DFT results

Compound; Symmetry; Case; Method; Remark; Result
HfPbCSn; P3m1; -; PBE; -; "density 9.722 g/cm³; mean distance to the nearest neighbour 2.472 Å; lattice constant a 3.458 Å; lattice constant c 17.04 Å; mean distance from the Hf site to its first shell of neighbours 3.109 Å"
Al₃AgLi₂O₆; C2/m; -2.4% (001) biaxial strain, out-of-plane dimension fixed; PBE; -; "mean distance to the nearest neighbour 1.972 Å; shortest distance from Al to its first shell of neighbours 1.858 Å; longest distance from Al to its first shell of neighbours 2.027 Å"
MgH₄ZnO₄; P2/m; -; PBE+D3(BJ); -; volume 8.0 Å³/atom
Mn4GeP8; I41/a; -; PBE; -; "lattice constant a 11.18 Å; lattice constant c 6.592 Å"
Ba₂SbTaS₆; R-3; -; PET-OMat-S (machine-learned potential); -; lowest optical phonon at the zone centre (negative if imaginary) -103.4 cm⁻¹
CoIr; R-3m; -; PBE; -; "density of states within about 0.4 eV of the Fermi level 1.265 states/eV per atom; largest spin moment on one atom 1.500 μB"
Ti₂Zr₃Ge₃; P6₃/mcm; -; PBE; doubtful: it includes the strain energy of another functional's geometry; energy of formation -0.80 eV/atom
cubic perovskite SnCaO₃; Pm-3m; -; GW (G0W0 from PBE); -; calculated smallest direct gap 3.821 eV
Mn₆TiGe₆; P6/mmm; -; PBE; -; calculated gap between filled and empty bands at the mesh's k-points, which can be wider than the band gap (0 if under 0.1 eV) 0.00 eV
Sn₂Zn₃Ag₃; Pm; biaxially strained by -0.5% in the (010) plane; PBEsol; -; calculated band gap 0.00 eV
NbSiC₂; P6₃mc; -; PET-OMat-S (machine-learned potential); -; "elastic constant C44 42.36 GPa; Poisson's ratio (Hill average) 0.316; longitudinal speed of sound in a polycrystal 7.722 km/s; transverse speed of sound in a polycrystal 4.007 km/s; elastic Debye temperature 576.0 K"
TiW₃Si₅; Cm; -; SevenNet-l3i5 (machine-learned potential); -; "shear modulus (Hill average) 70.37 GPa; Young's modulus (Hill average) 189.7 GPa; Poisson's ratio (Hill average) 0.348; longitudinal speed of sound in a polycrystal 5.583 km/s; transverse speed of sound in a polycrystal 2.697 km/s; elastic Debye temperature 373.5 K"